Nb substituting for Ta in HfTaVSi6 (P2) (1 in 4) was studied in r²SCAN+SOC, where its substitution energy E_sub equals -0.2 eV. Within DFT (r2SCAN), an In-on-Mg substitution in MgYCu (Pbcm) (1 out of 8) is found to have a substitution energy E_sub of -0.9 eV. Within PET-OMat-S (machine-learned potential), Cd substituting for Hg (site 2 of 5) in Hg5ZnS6 (P3m1) (1 in 20) is found to have a substitution energy E_sub of -1.0 eV. Within r²SCAN+SOC, a S-on-As substitution (site 3 of 6) in In2GaAs3 (Pm) (1 out of 12) (remark: doubtful: it includes the strain energy of another functional's geometry) is found to have a substitution energy E_sub of 0.0 eV. W substituting for Ta in Na2LiTaS4 (P-42m) (1 in 4) was studied in MACE-MPA-0 (machine-learned potential), where its substitution energy E_sub equals 2.3 eV. Within r²SCAN+D3(BJ)-ATM, Sc substituting for Ti (site 2 of 2) in Ca3LaTi4O12 (Pm) (1 in 8) (remark: doubtful: it includes the strain energy of another functional's geometry) is found to have a substitution energy E_sub of -1.1 eV. Within OFR2, a Sc-on-Sn substitution in Cu3Au-type Pt3Sn (1 out of 8) (remark: doubtful: it includes the strain energy of another functional's geometry) is found to have a substitution energy E_sub of -2.9 eV. In substituting for Ga in Au2GaSn2 (Cmc21) (1 in 6) was studied in BEEF-vdW (remark: doubtful: it includes the strain energy of another functional's geometry), where its substitution energy E_sub equals 0.1 eV. Within DFT (r2SCAN), an Al-on-Zn substitution in ordered Mg0.5Zn0.5Sc (P4mm) (1 out of 8) is found to have a substitution energy E_sub of -0.1 eV. Within r²SCAN+rVV10, Lu substituting for Ba in Ba2LaRuO6 (P-1) (1 in 6) (remark: not the ground state; doubtful: it includes the strain energy of another functional's geometry) is found to have a substitution energy E_sub of -0.2 eV. Within DFT (PBEsol), a Se-on-Sb substitution in BaMg2Sb2 (C2/c) (1 out of 16) is found to have a substitution energy E_sub of -0.6 eV. A Bi-on-Sn substitution (site 1 of 2) in ZrSnS4 (P1) (1 out of 4) was studied in optB88-vdW (remark: doubtful: it includes the strain energy of another functional's geometry), where its substitution energy E_sub equals 0.6 eV. A Co-on-Cu substitution (12-fold site) in Cu7Al6 (R-3m) (1 out of 28) was studied in DFT (r2SCAN) (remark: doubtful), where its substitution energy E_sub equals -0.2 eV. Within DFT (r2SCAN), an As-on-Ge substitution in TaNbGe (Pnma) (1 out of 8) is found to have a substitution energy E_sub of -0.2 eV. A Pd-on-Rh substitution (site 2 of 2) in La8Rh5Ag (I-4) (1 out of 10) was studied in PET-MAD-S 1.6 (machine-learned potential), where its substitution energy E_sub equals -0.2 eV. A P-on-N substitution (next to 5 Sc and 1 Ti) in Sc2TiN3 (I4/mmm) (1 out of 15) was studied in DFT (r2SCAN), where its substitution energy E_sub equals 4.0 eV. A Se-on-S substitution in Nb3S (C2) (1 out of 8) was studied in DFT (r2SCAN), where its substitution energy E_sub equals 1.0 eV. An In-on-Ga substitution in ordered Ga0.25Al0.75P0.25As0.75 (Pmm2) (1 out of 4) was studied in hybrid DFT (HSE06), where its substitution energy E_sub equals 0.3 eV. A Si-on-Ge substitution (site 2 of 3) in calcium metagermanate wollastonite (1 out of 6) was studied in DFT-LDA (remark: doubtful: it includes the strain energy of another functional's geometry), where its substitution energy E_sub equals -4.1 eV. Within PET-OMat-S (machine-learned potential), a Sr-on-Ba substitution in BaMg2AgGa (I4mm) (1 out of 5) (remark: doubtful: it relaxed to a cell whose proportions differ from the given one's by over 8%) is found to have a substitution energy E_sub of -0.1 eV. A Zn-on-Cu substitution in stannite-type Cu2HgGeS4 (1 out of 8) was studied in N12 (remark: doubtful: it includes the strain energy of another functional's geometry), where its substitution energy E_sub equals 0.1 eV. A Na-on-Mg substitution in Ba2MgAl2As4 (P-1) (1 out of 4) was studied in PBEsol+D3(BJ) (remark: doubtful: it includes the strain energy of another functional's geometry), where its substitution energy E_sub equals 0.6 eV. A vanadium-on-Ti substitution in TiCoSi (P-62m) (1 out of 9) was studied in hybrid DFT (HSE06) (remark: doubtful: it includes the strain energy of another functional's geometry), where its substitution energy E_sub equals -1.0 eV. Within r²SCAN+D3(BJ)-ATM+SOC, a Sr-on-Ba substitution in BaYBSe4 (P2_1/m) (1 out of 8) (remark: doubtful: it includes the strain energy of another functional's geometry) is found to have a substitution energy E_sub of 0.4 eV.